DFT results

## (11-20)-oriented Br6CsPbTl surface (P312), 15.1 Å slab
PBEsol+D3(BJ) results
remark: doubtful: it includes the strain energy of another functional's geometry
surface energy: 0.16 J/m2

## (010)-oriented Ag2MgSSe3Si surface (Cm), 4.1 Å slab
DFT (r2SCAN) results
surface energy: 0.41 J/m2